DFT results

formula & case & method & remark & result \\
\hline
hydroxylated monoclinic ZrO2(001), with 7.5 bridging OH per nm² & etch step *Zr + *OH + HBr(g) → *Zr-Br + H2O(g) (HBr turning OH into H2O), 1.07 nm² supercell & HSE06-D3(BJ)//r2SCAN+rVV10 & - & theoretical electronic band gap of the thin slab prior to the step, with surface states included 5.52 eV; slab HOMO energy vs. vacuum before the reaction step -7.86 eV; lowest unoccupied orbital energy of the initial slab on the absolute vacuum scale -2.35 eV; theoretical thin-slab E_gap incl. surface states after reaction and desorption of any volatile product 4.39 eV; E_HOMO of the reacted slab (E_vac = 0, any gas product removed) -7.24 eV; vacuum-referenced energy of the slab's lowest unoccupied state after reaction and desorption of any volatile product -2.86 eV \\
nitrogen incorporated in place of oxygen in an amorphous oxide of In, Ga and Zn in the atomic ratio 3:2:1 & on a host O site, original nearest neighbours Ga (1.98 Å), Ga (2.11 Å), In (2.12 Å) and In (2.19 Å) & DD-PBE0 & a learned potential made the glass; not checked against measurements, and a related check on crystals missed; one site in one model & charge-state transition level (+1/-1) under the CBM 1.45 eV; charge-state transition level (+1/-1) referenced to the VBM 1.81 eV \\
amorphous Si46N32C26H28 (SiCN:H, [H] = 21 at.%) & reaction Si-N + NH3 → Si-NH2 + H-N of one molecule with one Si-N bond, at one 1.86 Å bond picked as typical, with the attacked Si bonded to 2 N and 2 C, and the leaving N to 3 Si at angles of 117° and 128° to the bond, with the molecule beside it, before it reacts & r2SCAN+rVV10 & the glass is a bond-switching model; other bonds change too & Si–N distance (attacked atom to leaving atom) 1.86 Å; distance of the molecule's nitrogen atom from the attacked silicon atom 5.34 Å; interatomic distance between the reacting molecule's N and the migrating H 1.03 Å; N(leaving)–H(transferred) distance 4.45 Å \\
the gas-phase abstraction SiH3N(CH3)2 + H → SiH2N(CH3)2 + H2 & - & ωB97M-V//ωB97X-D3(BJ) & - & enthalpy change of the reaction at 298 K -56.3 kJ mol⁻¹; ΔG of reaction at 100 °C and 1 bar -62.6 kJ mol⁻¹; ΔG of reaction at 200 °C and 1 bar -64.5 kJ mol⁻¹; ΔG of reaction at 300 °C and 1 bar -66.4 kJ mol⁻¹; ΔG of reaction at 400 °C and 1 bar -68.4 kJ mol⁻¹ \\